TiPt in Cmcm by r²SCAN -> 400–700 nm absorption cross section per volume of a sphere in water in the small-particle limit 12 μm²/μm³, 700–1350 nm absorption cross section per volume of a sphere in water in the small-particle limit 3.5 μm²/μm³
K4Mo5O15(SeO3)2·2H2O in C2 by r²SCAN -> m*_DOS (electrons) 11 m₀, effective conduction band density of states (300 K) 9.2e+20 per cm³, CB1–CB2 separation 0.00 eV, hole effective mass mh* 42 m₀, hole density-of-states effective mass 13 m₀, effective density of states for holes at T = 300 K 1.2e+21 per cm³
Ba12Au6Bi in Im-3 by r²SCAN -> Vzz at the Ba nucleus 3.88 ×10²¹ V/m², Ba-site field-gradient asymmetry parameter 0.48, magnitude of CQ(Ba) 22.1 MHz, highest-frequency Ba NQR line 11.5 MHz, Vzz at the Bi nucleus 0.00 ×10²¹ V/m²
Ta4MoAs4 in I4/m by r²SCAN -> number of electrons in occupied 4p states per As atom 3.5, mean energy of the filled arsenic 4p states measured from the Fermi level -3.93 eV
Rb2TlLaBr6 in P2_1/c by r²SCAN+rVV10 -> mean Rb Bader volume 29.5 Å^3, mean Tl Bader volume 32.6 Å^3, mean La Bader volume 21.6 Å^3, mean Br Bader volume 44.4 Å^3
Ag3Cl2F3 in Cm by r²SCAN -> E_form -0.98 eV per atom
FeSO3 in R-3 by r²SCAN+U -> site-averaged Fe spin moment (incl. induced contributions) 4 μB
CoRh5S8 in F-43m by HSE -> calculated VBM–CBM gap 0.79 eV